Computed values

| Compound | System | Theory | Remark | Result |
|---|---|---|---|---|
| a-SiO2 surface at a coverage of 4.1 OH/nm² | band of the bend of OH bonded to Si (the higher in wavenumber of 2 such; one mode per cell) at the reacting site after the step O-H* + O-Hf(OH)3* → (O)2Hf(OH)2* + H2O (earlier: HfCl4 binds at O-H and loses Cl as HCl, then H2O replaces the grafted group's Cl with OH, releasing HCl (three times)), simulation cell of 1.5 nm² | PBEsol | not checked against measurements; one small patch, and a learned potential made the glass; the product may have lower forms; rough, from few k-points | infrared intensity (per cell, summed over both in-plane directions) 98 km/mol |
| 2×1-reconstructed (100) face of silicon with one hydrogen atom chemisorbed on every dimer atom | band of the umbrella of CH3 bonded to N (one mode per cell) at the reacting site after the step Si-H* + Hf(NEtMe)4 → Si-NEtMe* + HfH(NEtMe)3, simulation cell of 1.2 nm² | PBEsol | not checked against measurements; the product may have lower forms | infrared intensity (per cell, field normal to the surface) 0.3 km/mol |
| aminated monoclinic HfO2(001) with 3.8 bridging NH2 and 3.8 bridging OH per square nanometre | band of the bend of OH bonded to two Hf (the higher in wavenumber of 2 such; one mode per cell) at the reacting site before the step N-H* + SiMe3(NMe2) → N-SiMe3* + HNMe2, simulation cell of 1.1 nm² | PBEsol | not checked against measurements; rough, from few k-points | infrared intensity (per cell, summed over both in-plane directions) 140 km/mol |
| β-Si3N4(0001) with 6.0 NH2 and 6.0 NH per nm² | band of the rock of CH3 bonded to C (the lower in wavenumber of 2 such; 2 modes per cell) at the reacting site after the step N-H* + Hf(MeCp)2Me(OMe) → N-Hf(MeCp)2(OMe)* + CH4, 1.5 nm² cell | PBEsol | not checked against measurements; the product may have lower forms; rough, from few k-points | infrared intensity (per cell, summed over both in-plane directions) 4.4 km/mol |
| AlN(10-10), with one OH on each top Al and one H on each top N | band of the N-H stretch of weakly hydrogen-bonded NH bonded to three Al (the lower in wavenumber of 2 such; one mode per cell) at the reacting site after the step O-H* + MoO2Cl2 → O-MoO2Cl* + HCl, 0.9 nm² cell | rev-vdW-DF2 | not checked against measurements; the product may have lower forms | infrared intensity (per cell, field normal to the surface) 28 km/mol |
| bare anatase TiO2(101) | band of the Mo-O stretch of O bonded to Mo (one mode per cell) at the reacting site after the step MoO2Cl2 → MoO2Cl* + Cl*, simulation cell of 1.2 nm² | rev-vdW-DF2 | not checked against measurements; the product may have lower forms | infrared intensity (per cell, field normal to the surface) 47 km/mol |
| bare Ru(0001) | band of the C-H stretch of CH3 bonded to C (the higher in wavenumber of 2 such; one mode per cell) at the reacting site after the step AlMe2(OiPr) → AlMe(OiPr)* + Me*, 1.0 nm² cell | r²SCAN+rVV10 | not checked against measurements; the product may have lower forms | infrared intensity (per cell, field normal to the surface) 15 km/mol |
| fully passivated Ge(100)-2×1 with one SH on each dimer atom along one side of the row and one H on each along the other | band of the skeletal bend at Mo bonded to Cl, two O and S (one mode per cell) at the reacting site after the step S-H* + MoO2Cl2 → S-MoO2Cl* + HCl, simulation cell of 1.3 nm² | PBEsol | not checked against measurements; the product may have lower forms | infrared intensity (per cell, field normal to the surface) 0.4 km/mol |
| hydroxyl-covered (0001) face of alpha-Al2O3 with 15.3 bridged OH groups/nm² | band of the O-H stretch of hydrogen-bonded OH bonded to two Al (the higher in wavenumber of 2 such; 3 modes per cell) at the reacting site after the step O-H* + Si(nPr)Cl3 → O-Si(nPr)Cl2* + HCl, simulation cell of 1.4 nm² | PBEsol | not checked against measurements; the product may have lower forms | infrared intensity (per cell, field normal to the surface) 250 km/mol |
| Si0.5Ge0.5(100), with OH on each dimer's Si and H on its Ge, on alternate sides of the row | band of the Si-O stretch of OH bonded to Si (mixed with the bend of OH bonded to Si; motion of the slab's own bonds; the higher in wavenumber of 2 such; 2 modes per cell) at the reacting site before the step O-H* + SiMe3(NMe2) → O-SiMe3* + HNMe2, 1.2 nm² cell | r²SCAN+rVV10 | not checked against measurements; one random arrangement of the alloy | infrared intensity (per cell, field normal to the surface) 2.1 km/mol |
| a-InGaZnO4 surface at a coverage of 6.9 OH/nm² | band of the Hf-O stretch of OH bonded to Ga and Hf (one mode per cell) at the reacting site after the step O-HfCl3* + H2O → O-HfCl2(OH)* + HCl (earlier: HfCl4 binds at O-H and loses Cl as HCl), simulation cell of 1.2 nm² | PBEsol | not checked against measurements; one small patch, and a learned potential made the glass; other bonds also changed, which the equation doesn't show; the product may have lower forms | infrared intensity (per cell, field normal to the surface) 4.3 km/mol |
| clean Mo(110) surface | band of the antisymmetric C-H stretch of CH3 bonded to three Mo (the higher in wavenumber of 2 such; one mode per cell) at the reacting site after the step AlMe3 → AlMe2* + Me*, simulation cell of 1.1 nm² | r²SCAN+rVV10 | not checked against measurements; the product may have lower forms | infrared intensity (per cell, field normal to the surface) 0.3 km/mol |